DFT results

formula, space group, lab value, theory, remark, density [g/cm^3]
ZnGa6Sn2, "C2/m, #12", -, r2SCAN, -, 6.14
AlAmO3, "I4/mcm, #140", -, r2SCAN, -, 10
Mg4Pd2Zn3, "P-3m1, #164", -, r2SCAN, -, 5.77
Ta4Nb3Co6, "R-3m, #166", -, r2SCAN, -, 12.2
K2WO3S, C2/m, -, r2SCAN, elastically unstable, 3.95
Mg2NiCr3S8, "R-3m, #166", -, r2SCAN, -, 3.34
Ce3Si2S8Cl, C2/c, "density = 3.904 g/cm³ (monoclinic, single crystal, X-ray density)", r2SCAN, -, 3.83
Ti4TaRh3, P4/mmm, -, r2SCAN, elastically unstable, 9.20